Computed values

1. nickel thiophosphate (C2/m), (001) plane strained biaxially by -0.75%: LDA+U magnetic moment per atom 0.00 Bohr magnetons per atom